When monoclinic Pb2CoPuO6 [C2/m] is calculated with r2SCAN+U, the magnetic moment at the Co site is 2.54 μB and the magnetic moment at the Pu site is 2.17 μB.

When monoclinic Rb3La2CeO6 [C2/m] is calculated with r2SCAN+U, the magnetic moment at the Ce site is 0.93 μB.

When CaY12Ni6 [Im-3] is calculated with DFT-r2SCAN, the magnetic moment at the Ca site is 0.12 μB.

We ran DFT-r2SCAN on orthorhombic Mn3Pt4Cu [Pmmm] and found that its magnetic moment at the Cu site is 0.06 μB.

When Na2Pu2TiSe6 [C2/m] is calculated with r2SCAN+rVV10, the magnetic moment at the Pu site is 4.75 μB and the magnetic moment at the Ti site is 0.22 μB.

When Cs2KTiBr6 [Immm] is calculated with r2SCAN+U+rVV10, the magnetic moment at the Ti site is 0.88 μB.

When trigonal AgZnCrF6 [P-31c] is calculated with r2SCAN+U, the magnetic moment at the Cr site is 2.42 μB.

When ZrRhIrAl [F-43m] is calculated with DFT-r2SCAN, the magnetic moment at the Rh site is 0.27 μB and the magnetic moment at the Ir site is 0.14 μB.

When TiNiPtGa [I-4m2] is calculated with DFT-r2SCAN, the magnetic moment at the Ti site is 0.23 μB, the magnetic moment at the Ni site is 0.63 μB, the magnetic moment at the Pt site is 0.11 μB and the magnetic moment at the Ga site is 0.03 μB.

We ran DFT-r2SCAN on K3ReCl2F6 [C2/m] and found that its magnetic moment at the Re site is 0.91 μB.

We ran DFT-r2SCAN on tetragonal V5Mo4Au [P4/mmm] and found that its magnetic moment at the Au site is 0.09 μB.

When hexagonal SrY3 [P-6m2] is calculated with DFT-r2SCAN, the magnetic moment at the Sr site is -0.12 μB.